AgInSiTe4 (space group I-4) was studied in HSE06+D3, where its ΔH_f equals -0.2 eV per atom.
AlCrWO6 (space group P42nm) was studied in r2SCAN+U, where its ΔH_f equals -2.6 eV per atom.
Na3Ni10O20 (space group Pmma) was studied in r2SCAN+rVV10, where its ΔH_f equals -1.2 eV per atom.
Li2FeBr4 (space group Cmmm) was studied in r2SCAN+U, where its ΔH_f equals -1.4 eV per atom.